Relaxed structures from a DFT study of these cases:
- interstitial He in Co (P63/mmc); ferromagnetic
- a neutral Co vacancy in Co (P63/mmc); ferromagnetic
- He trapped at a vacancy in Co (P63/mmc); ferromagnetic
- He migration by the interstitial mechanism in Co (P63/mmc); ferromagnetic

They can include metastable forms, forms that only their symmetry keeps from distorting, and reference structures, such as a clean host or a free molecule. Many lattices were held, and may come from another functional. Learned potentials proposed many of the starting structures, and made any amorphous part.

A supercell (96 Co and 1 He atoms, net moment 157.9 μB), relaxed in RPBE:
97
Lattice="10.0648 0 0 -5.0324 8.7164 0 0 0 12.1992" pbc="T T T"
Co 0.043 1.427 0.953
Co 7.503 1.427 0.953
Co 2.523 1.455 1.018
Co 5.023 1.454 1.018
Co 1.265 3.636 0.997
Co 3.773 3.635 1.011
Co 6.282 3.636 0.998
Co -1.259 3.683 0.953
Co -2.523 5.817 1.018
Co 0.005 5.817 1.018
Co 2.517 5.809 1.011
Co 5.029 5.809 1.011
Co -3.774 7.982 1.018
Co -1.259 7.99 1.016
Co 1.255 7.982 1.018
Co 3.773 7.981 0.998
He 8.805 2.178 2.659
Co 1.262 0.723 3.047
Co 6.284 0.723 3.047
Co 2.546 2.906 3.05
Co 4.999 2.906 3.05
Co -1.259 5.091 3.046
Co 1.273 5.111 3.049
Co 6.273 5.112 3.05
Co 2.5 7.236 3.05
Co 5.046 7.236 3.05
Co 8.805 0.508 3.125
Co 3.773 0.721 3.053
Co 0.188 3.014 3.125
Co 7.359 3.014 3.126
Co 3.773 5.085 3.057
Co -2.513 7.266 3.053
Co -0.006 7.266 3.053
Co 0.005 1.449 5.092
Co 7.542 1.45 5.093
Co 2.515 1.454 5.084
Co 5.031 1.454 5.084
Co -1.259 3.638 5.092
Co 1.282 3.646 5.129
Co 3.773 3.633 5.099
Co 6.264 3.646 5.129
Co -2.519 5.81 5.084
Co 0 5.81 5.084
Co 2.516 5.81 5.099
Co 5.03 5.81 5.099
Co -3.777 7.989 5.084
Co -1.26 7.99 5.087
Co 1.258 7.989 5.084
Co 3.773 7.961 5.129
Co 1.259 0.725 7.115
Co 3.773 0.725 7.114
Co 6.287 0.725 7.115
Co 8.805 0.724 7.125
Co 0 2.906 7.125
Co 2.52 2.901 7.133
Co 5.026 2.901 7.133
Co 7.546 2.906 7.125
Co -1.259 5.087 7.115
Co 1.256 5.09 7.133
Co 3.773 5.084 7.129
Co 6.29 5.091 7.133
Co -2.516 7.264 7.114
Co -0.003 7.264 7.114
Co 2.509 7.261 7.133
Co 5.037 7.261 7.133
Co 0 1.452 9.144
Co 2.516 1.452 9.148
Co 5.029 1.452 9.148
Co 7.546 1.452 9.144
Co -1.259 3.633 9.144
Co -2.518 5.812 9.148
Co -0.001 5.812 9.148
Co -3.774 7.989 9.148
Co -1.26 7.99 9.149
Co 1.255 7.989 9.148
Co 1.259 3.633 9.151
Co 3.773 3.634 9.157
Co 6.287 3.633 9.151
Co 2.517 5.81 9.157
Co 5.029 5.81 9.157
Co 3.773 7.987 9.151
Co 1.264 0.722 11.177
Co 3.773 0.725 11.181
Co 6.282 0.722 11.177
Co 8.806 0.722 11.173
Co 0.002 2.907 11.173
Co 2.516 2.904 11.18
Co 5.03 2.904 11.181
Co 7.544 2.907 11.173
Co -1.26 5.093 11.177
Co 1.256 5.086 11.18
Co 3.773 5.084 11.177
Co 6.29 5.087 11.18
Co -2.517 7.264 11.181
Co -0.002 7.264 11.181
Co 2.513 7.263 11.181
Co 5.033 7.263 11.181

A supercell (96 Co and 1 He atoms, net moment 158 μB), relaxed in RPBE:
97
Lattice="10.0648 0 0 -5.0324 8.7164 0 0 0 12.1992" pbc="T T T"
Co -0.189 1.561 0.901
Co 2.706 1.562 0.903
Co -3.775 7.769 0.902
Co 5.065 1.447 1.013
Co 7.517 1.447 1.013
Co 1.258 3.633 1.011
Co 6.29 3.631 1.005
Co -1.269 3.661 1.013
Co 3.786 3.662 1.013
Co -2.495 5.785 1.013
Co 0.004 5.813 1.008
Co 2.512 5.813 1.008
Co 5.012 5.785 1.013
Co -1.257 7.989 1.011
Co 1.258 7.985 1.009
Co 3.773 7.988 1.011
He 1.256 0.723 1.646
Co 6.29 0.724 3.048
Co 5.032 2.905 3.043
Co 7.549 2.905 3.043
Co -1.256 5.085 3.048
Co 1.258 5.081 3.043
Co 3.772 5.085 3.048
Co 6.29 5.084 3.043
Co -0.003 7.265 3.043
Co 2.518 7.265 3.043
Co 3.777 0.728 3.051
Co 8.803 0.728 3.051
Co -0.004 2.906 3.05
Co 2.519 2.906 3.051
Co -2.517 7.26 3.051
Co 5.033 7.259 3.051
Co 1.258 0.726 3.372
Co -0.039 1.474 5.148
Co 2.554 1.474 5.147
Co 5.037 1.452 5.078
Co 7.544 1.452 5.078
Co -1.26 3.636 5.078
Co 1.258 3.631 5.082
Co 3.776 3.635 5.078
Co 6.291 3.631 5.073
Co -2.513 5.807 5.078
Co 0.001 5.811 5.076
Co 2.515 5.811 5.077
Co 5.029 5.807 5.078
Co -3.775 7.945 5.148
Co -1.258 7.989 5.082
Co 1.258 7.989 5.077
Co 3.774 7.989 5.082
Co 1.258 0.726 7.137
Co 3.784 0.719 7.127
Co 6.29 0.723 7.107
Co 8.797 0.718 7.128
Co 0.001 2.917 7.127
Co 2.515 2.917 7.127
Co 5.033 2.905 7.107
Co 7.548 2.905 7.107
Co -1.256 5.086 7.107
Co 1.258 5.09 7.103
Co 3.772 5.086 7.107
Co 6.29 5.083 7.107
Co -2.505 7.258 7.127
Co 0.004 7.26 7.103
Co 2.511 7.26 7.103
Co 5.021 7.258 7.127
Co -0.005 1.455 9.146
Co 2.521 1.455 9.146
Co 5.039 1.458 9.138
Co 7.542 1.458 9.137
Co -1.267 3.635 9.137
Co 1.258 3.639 9.131
Co 3.783 3.635 9.138
Co 6.291 3.632 9.149
Co -2.518 5.801 9.137
Co 0 5.811 9.138
Co 2.516 5.811 9.138
Co 5.034 5.801 9.137
Co -3.774 7.984 9.146
Co -1.252 7.986 9.131
Co 1.258 7.989 9.138
Co 3.768 7.986 9.131
Co 3.793 0.711 11.146
Co 8.788 0.711 11.146
Co 0.003 2.928 11.146
Co 2.513 2.928 11.146
Co -2.494 7.254 11.146
Co 5.01 7.254 11.146
Co 1.257 0.727 11.174
Co 6.29 0.721 11.164
Co 5.029 2.903 11.174
Co 7.552 2.903 11.174
Co -1.254 5.086 11.164
Co 1.258 5.09 11.172
Co 3.77 5.086 11.164
Co 6.291 5.088 11.174
Co 0.004 7.261 11.172
Co 2.511 7.26 11.172

A supercell (95 Co and 1 He atoms, net moment 156.9 μB), relaxed in RPBE:
96
Lattice="10.0648 0 0 -5.0324 8.7164 0 0 0 12.1992" pbc="T T T"
Co 2.542 1.436 1.017
Co 7.523 1.436 1.016
He 0 1.451 1.015
Co 5.032 1.455 1.016
Co 3.78 3.636 1.016
Co 6.284 3.636 1.016
Co -1.257 3.663 1.016
Co 1.254 3.663 1.016
Co -2.518 5.81 1.016
Co 0 5.823 1.016
Co 2.517 5.81 1.016
Co 5.032 5.804 1.016
Co -3.746 7.976 1.016
Co -1.249 7.985 1.016
Co 1.248 7.985 1.016
Co 3.746 7.976 1.017
Co 2.503 2.898 3.035
Co 7.561 2.898 3.035
Co 5.032 7.279 3.034
Co 1.267 0.722 3.079
Co 3.778 0.725 3.053
Co 6.285 0.725 3.053
Co 8.796 0.721 3.079
Co -0.001 2.916 3.078
Co 5.032 2.907 3.052
Co -1.26 5.09 3.053
Co 1.259 5.09 3.053
Co 3.775 5.084 3.052
Co 6.289 5.084 3.052
Co -2.513 7.26 3.053
Co 0 7.264 3.055
Co 2.512 7.261 3.053
Co -0.001 1.453 5.104
Co 2.517 1.455 5.078
Co 5.032 1.453 5.085
Co 7.547 1.455 5.078
Co -1.261 3.632 5.078
Co 1.26 3.632 5.078
Co 3.773 3.632 5.083
Co 6.29 3.632 5.083
Co -2.516 5.811 5.086
Co 0 5.811 5.087
Co 2.516 5.811 5.086
Co 5.032 5.812 5.083
Co -3.776 7.988 5.078
Co -1.258 7.99 5.087
Co 1.258 7.99 5.087
Co 3.775 7.988 5.078
Co 1.261 0.725 7.116
Co 3.773 0.727 7.116
Co 6.291 0.727 7.116
Co 8.802 0.725 7.116
Co -0.001 2.91 7.116
Co 2.516 2.906 7.116
Co 5.032 2.907 7.116
Co 7.548 2.906 7.116
Co -1.258 5.084 7.116
Co 1.257 5.084 7.116
Co 3.775 5.084 7.116
Co 6.289 5.085 7.116
Co -2.517 7.265 7.116
Co 0 7.264 7.116
Co 2.516 7.265 7.116
Co 5.032 7.264 7.116
Co 0 1.453 9.129
Co 5.032 1.453 9.146
Co 3.773 3.632 9.148
Co 6.291 3.632 9.149
Co -2.516 5.811 9.146
Co 0 5.811 9.144
Co 2.515 5.811 9.146
Co 5.032 5.812 9.149
Co -1.258 7.991 9.145
Co 1.258 7.991 9.145
Co 2.517 1.455 9.154
Co 7.547 1.455 9.153
Co -1.261 3.632 9.154
Co 1.26 3.632 9.154
Co -3.776 7.988 9.154
Co 3.775 7.988 9.154
Co 1.267 0.72 11.152
Co 3.779 0.725 11.178
Co 6.285 0.726 11.179
Co 8.796 0.722 11.152
Co -0.001 2.917 11.153
Co 2.502 2.899 11.197
Co 5.032 2.907 11.18
Co 7.561 2.898 11.197
Co -1.26 5.09 11.178
Co 1.259 5.09 11.178
Co 3.775 5.085 11.18
Co 6.289 5.084 11.18
Co -2.514 7.261 11.178
Co 0 7.264 11.177
Co 2.512 7.26 11.178
Co 5.033 7.28 11.197
